Calculated properties

dissociation of an isolated PdI2 molecule into PdI and I⁻ upon capture of a free electron by PBE0-D3(BJ)//ωB97X-D3(BJ) (remark: not checked against measurements) → thermochemical threshold energy at 0 K -1.35 eV
zinc-blende Si0.5Ge0.5 (F-43m, #216), (O(i) + H(i)) complex, an ordered alloy, charge 0, spin 1/2, about Cs symmetry, nucleus: O with 1 Si at 1.63 Å and 1 Ge at 1.85 Å, part of the defect, 2.6 Å from the atom with the most spin by PBEsol on HSE06 geometries (remark: this charge is never the stable one; the sign means little, as η is near 1) → quadrupole coupling eQVzz/h of ¹⁷O -4.63 MHz
Si(110), with one H on each top Si atom versus amorphous SiO2 with 4.1 OH per nm², initial uptake of GeH4 with no inhibitor, precursor at 10 Pa by transition-state theory on HSE06-D3(BJ)//r2SCAN+rVV10 (no better than guessing on published processes) (remark: r2SCAN+rVV10 missed its lab check on sticking probabilities; first steps on ideal surfaces, not a film's selectivity; one patch of a glass that a learned potential made; the reference surface relaxed to a lower form; the slab has a lower form; this approach missed its lab check on selectivity; uptake on H-terminated Si(110) may be too high) → log10 of the uptake rate on H-terminated Si(110) over that on SiO2 (400 °C) -4.5, log10 of the uptake rate on H-terminated Si(110) over that on SiO2 (500 °C) -3.7, log10 of the uptake rate on H-terminated Si(110) over that on SiO2 (600 °C) -3.2
wurtzite GaN (P63mc), Sb on N's site, net spin 1 μB at charge +1 and 0 μB at charge 0 by DD-r2SCAN → transition level above valence band (+1/0) 1.18 eV, transition level below conduction band (+1/0) 2.51 eV